Simulation summary

RPBE gives the (101) surface of LuOsAl [Pnma] (remark: on (101), next to Lu and Os) a RPBE energy barrier for dissociative chemisorption of N2(g) of 0.70 eV, a DFT-RPBE N2 dissociation barrier relative to the adsorbed molecule of 1.55 eV, a DFT-RPBE transition state energy for dissociative chemisorption of N2 of 0.70 eV and a dissociative chemisorption energy of N2 with fragments on neighbouring sites at the RPBE level of -0.98 eV. RPBE gives the (100) surface of HfMo3C3 [Pm-3m] (remark: on the Mo2C side of (100), next to C and Mo) a RPBE energy barrier for dissociative chemisorption of N2(g) of 1.34 eV, a DFT-RPBE N2 dissociation barrier relative to the adsorbed molecule of 1.57 eV, a DFT-RPBE transition state energy for dissociative chemisorption of N2 of 1.34 eV and a dissociative chemisorption energy of N2 with fragments on neighbouring sites at the RPBE level of -1.61 eV. RPBE predicts that the Mn3Fe8Si5(110) surface [No. 221] (remark: on the MnFe2Si side of (110), next to Fe and Mn) has a RPBE energy barrier for dissociative chemisorption of N2(g) of 0.99 eV.